Simulation summary

crystal, symmetry, case, theory, remark, result
trigonal In4Ga2PAs5, P3m1, at 3 GPa, MACE-MPA-0 (machine-learned potential), -, average volume per atom 25.9 Å^3/atom
MnFeGaAs, P21, +0.75% biaxial strain in the (010) plane, DFT (PBEsol), -, magnetic moment 0.76 μB per atom
perovskite SrVO3, -, -, DFT (PBEsol), "doubtful: the k-mesh, or the interpolation on it, may be too coarse", magnetic moment 0.06 μB per atom
BiRuFe2O6, R3, -, AM05, -, average DOS within approximately ±0.2 eV of the Fermi level 0.519 states/eV per atom; spin polarization near E_F -82.53 %; maximum local spin moment 3.367 μ_B